tetragonal YAlO₂S (P4mm, no. 99), -3.6% biaxial strain in (001), no Poisson relaxation
functional: HSE
calculated VBM–CBM gap: 4.85 eV

tetragonal MgIn₂SiN₄ (I4̄2m, no. 121), (001) in-plane biaxial strain of +0.8%
functional: GGA-PBEsol
effective mass of electrons: 0.18 m_0

MgCd2Hg2Se5 (I-4m2), +1.6% biaxial strain in the (001) plane
functional: r²SCAN
E_strain: 1.698 meV/atom
average of the two in-plane principal stresses (tension taken as positive): 0.612 GPa

Hf4ZrS10 (C2/m)
functional: DFT-LDA
remark: doubtful
effective mass of electrons: 0.58 m_0

orthorhombic Zr₂Mo₂CN₃ (Imm2, no. 44), uniaxial strain ∥ [010]: +1%, transverse dimensions constant
functional: r²SCAN
N(E) within ~0.2 eV of E_F: 0.434 states/eV per atom
E_strain: 2.101 meV/atom
longitudinal stress in uniaxial tension (+) or compression (−): 6.168 GPa

trigonal NbMoSe₄ (P3̄m1, no. 164)
functional: GFN1-xTB (tight binding)
remark: doubtful: it relaxed to a cell whose proportions differ from the given one's by over 8%
N(E) within ~0.4 eV of E_F: 0.557 states/eV per atom

tetragonal sodium lanthanum titanate (NaLaTi₂O₆) (P4/mmm, no. 123)
functional: GGA-PBEsol
V/N: 11.6 Å3/atom

rhombohedral Ti₃Mo₂C₂N₃ (R3m, no. 160), pressure: 16 GPa
functional: GGA-PBEsol
V/N: 9.3 Å3/atom